First-principles data

| Crystal | System | Theory | Result |
|---|---|---|---|
| entrance-channel complex of the protolysis AlH(CH3)2(g) + HN(CH3)2(g) → Al(N(CH3)2)(CH3)2(g) + H2(g) | singlet | ωB97X-D3(BJ) | internuclear distance R(H–H) of the bond created by the reaction 2.81 Å; H–H Mayer bond order (bond formed in the reaction) 0.00 |
| first-order saddle point along the gas-phase silylation pathway from GeH4 + SiHCl3 to GeH3SiCl3 + H2 | singlet path | ωB97X-D3(BJ) | forming-bond distance r(H–H) 1.16 Å; forming H···H Mayer bond order 0.26 |